Formula & Space group & Case & Theory & Remark & Result \\
\hline
MoZr$_5$ & Cmmm & - & WC & - & density of states within about 0.2 eV of the Fermi energy 1.248 states/eV per atom \\
TiVSiC$_3$ & P3m1 & - & PBEsol & - & density of states within about 0.2 eV of the Fermi energy 0.430 states/eV per atom \\
Ni$_2$ZrP$_2$ & I4/mmm & - & LDA & - & density of states within about 0.2 eV of the Fermi energy 0.387 states/eV per atom \\
Nb3Ge5As & C2 & - & rev-vdW-DF2 & - & density of states within about 0.2 eV of the Fermi energy 0.373 states/eV per atom \\
ZnNiRuTi & Pmmm & - & r2SCAN & - & density of states within about 0.2 eV of the Fermi energy 0.234 states/eV per atom; Fermi velocity averaged over the Fermi surface 3.736 10⁵ m/s; ħω_p (directional average) 2.832 eV; direction-averaged ρλ 29.24 10⁻¹⁶ Ω m² \\
Ni$_5$Nb & F$\bar{4}$3m & - & HSE06 & - & density of states within about 0.2 eV of the Fermi energy 0.439 states/eV per atom; VRH shear modulus G 110.3 GPa; Hill-averaged Young's modulus 285.4 GPa; elastic tensor component C$_{11}$ 361.6 GPa; elastic tensor component C$_{12}$ 164.9 GPa; elastic tensor component C$_{44}$ 119.1 GPa \\
HfSc$_2$N & Immm & +2.4% biaxial strain in the (001) plane & optB88-vdW & - & density of states within about 0.2 eV of the Fermi energy 0.878 states/eV per atom; Fermi velocity averaged over the Fermi surface 2.566 10⁵ m/s \\
ZnNaCs$_2$F$_6$ & Fm$\bar{3}$m & - & r2SCAN & doubtful: the average over energy may be far from the value at the Fermi level itself, and can even change the other way & density of states within about 0.2 eV of the Fermi energy 0.909 states/eV per atom \\
Sc$_3$MgN & Pm$\bar{3}$m & - & r2SCAN & - & density of states within about 0.2 eV of the Fermi energy 0.923 states/eV per atom \\
PtTe & R$\bar{3}$m & -0.8% biaxial strain in the (0001) plane & LDA (VWN) & - & density of states within about 0.2 eV of the Fermi energy 0.466 states/eV per atom; Fermi velocity averaged over the Fermi surface 7.948 10⁵ m/s \\
ZnIr$_2$La$_2$ & Immm & - & r2SCAN & - & density of states within about 0.2 eV of the Fermi energy 0.629 states/eV per atom; ħω_p (directional average) 4.315 eV; direction-averaged ρλ 13.93 10⁻¹⁶ Ω m² \\
ZnPt$_2$Au & I$\bar{4}$m2 & -3% biaxial strain in the (001) plane, other dimensions held & rVV10 & - & density of states within about 0.2 eV of the Fermi energy 0.612 states/eV per atom; Fermi velocity averaged over the Fermi surface 4.138 10⁵ m/s \\
Ca2AlSi & Amm2 & on the lattice of Ca2GaSi & r2SCAN-L & - & density of states within about 0.2 eV of the Fermi energy 0.320 states/eV per atom; Fermi velocity averaged over the Fermi surface 4.134 10⁵ m/s \\
Ga$_4$HgP$_4$Te & R3m & -3.6% biaxial strain in the (0001) plane & PBEsol & - & density of states within about 0.2 eV of the Fermi energy 0.159 states/eV per atom; E$_{strained}$ − E$_{unstrained}$ 24.64 meV/atom; average in-plane normal stress (+ tensile, − compressive) -4.885 GPa \\
Zr$_2$Si & I4/mcm & on the lattice of Zr2Ge & PBEsol & - & density of states within about 0.2 eV of the Fermi energy 0.550 states/eV per atom \\
Pt$_6$YB$_2$ & P6/mmm & on the lattice of CaPt6B2 & HSE06 & - & density of states within about 0.2 eV of the Fermi energy 0.227 states/eV per atom \\
PdNb & P4/mmm & - & r2SCAN & - & density of states within about 0.2 eV of the Fermi energy 0.748 states/eV per atom; Fermi velocity averaged over the Fermi surface 5.501 10⁵ m/s; VRH shear modulus G 75.00 GPa; Hill-averaged Young's modulus 200.7 GPa; elastic tensor component C$_{11}$ 370.9 GPa; elastic tensor component C$_{12}$ 98.56 GPa \\
In$_4$GeS$_3$ & I4/mmm & +2% uniaxial strain along [100], other dimensions held & HSE12 & - & density of states within about 0.2 eV of the Fermi energy 0.216 states/eV per atom; E$_{strained}$ − E$_{unstrained}$ 2.929 meV/atom; applied uniaxial stress (σ > 0 for tension) 1.998 GPa \\
Ca2Au & I4/mmm & on the lattice of Ca2Rh & HISS & doubtful & density of states within about 0.2 eV of the Fermi energy 0.591 states/eV per atom \\
AgNi$_5$ & Cmmm & on the lattice of Ni5In & r2SCAN & - & density of states within about 0.2 eV of the Fermi energy 1.271 states/eV per atom; spin polarisation near the Fermi level -76.31 %; maximum local spin moment 0.788 μ_B \\
ZrTiSi2 & Pmn21 & - & LAK & - & density of states within about 0.2 eV of the Fermi energy 0.258 states/eV per atom \\
WSi$_2$C$_3$ & Imm2 & +1.5% uniaxial strain along [001] & r2SCAN & - & density of states within about 0.2 eV of the Fermi energy 0.362 states/eV per atom; E$_{strained}$ − E$_{unstrained}$ 2.007 meV/atom; applied uniaxial stress (σ > 0 for tension) 3.733 GPa \\
Na2RuBr6 & R-3 & - & rVV10+SOC & - & density of states within about 0.2 eV of the Fermi energy 0.564 states/eV per atom; maximum local spin moment 1.349 μ_B; highest atom-resolved orbital moment m$_L$ in absolute value 0.254 μ_B \\
Mo3Si4 & I4/mmm & - & optPBE-vdW & - & density of states within about 0.2 eV of the Fermi energy 0.268 states/eV per atom \\
TaHfN & Pmn2$_1$ & - & HSE12s+SOC & - & density of states within about 0.2 eV of the Fermi energy 0.166 states/eV per atom \\
PdFe$_3$N & Pm$\bar{3}$m & - & rVV10 & - & density of states within about 0.2 eV of the Fermi energy 0.882 states/eV per atom; spin polarisation near the Fermi level -63.98 %; maximum local spin moment 2.593 μ_B \\
ZnPd$_2$Ca$_2$ & Immm & - & r2SCAN+rVV10 & - & density of states within about 0.2 eV of the Fermi energy 0.375 states/eV per atom \\
Ru$_2$LaB$_2$ & I4/mmm & - & r2SCAN & - & density of states within about 0.2 eV of the Fermi energy 0.450 states/eV per atom; ħω_p (directional average) 3.619 eV; intraband plasma energy for polarisation parallel to the basal plane 4.131 eV; c-axis Drude plasma frequency 2.268 eV; direction-averaged ρλ 17.22 10⁻¹⁶ Ω m²; basal-plane ρλ 13.26 10⁻¹⁶ Ω m² \\
RuO$_2$ & P4$_2$/mnm & +5.4% shear strain between [110] and [001] & rVV10 & - & density of states within about 0.2 eV of the Fermi energy 0.620 states/eV per atom; E$_{strained}$ − E$_{unstrained}$ 10.57 meV/atom; shear stress 5.778 GPa \\
La2Al3Ga & Pmm2 & on the lattice of La2Al3Si & r2SCAN+D3(BJ) & doubtful & density of states within about 0.2 eV of the Fermi energy 0.566 states/eV per atom \\
AlB2-type YSi$_2$ & - & +1.6% uniaxial strain along [0001] & LDA & - & density of states within about 0.2 eV of the Fermi energy 0.565 states/eV per atom; Fermi velocity averaged over the Fermi surface 7.094 10⁵ m/s; applied uniaxial stress (σ > 0 for tension) 1.938 GPa \\
GaZnAu$_4$Sc$_2$ & P4/mmm & on the lattice of Sc2Rh4ZnGa & PBEsol & - & density of states within about 0.2 eV of the Fermi energy 0.414 states/eV per atom \\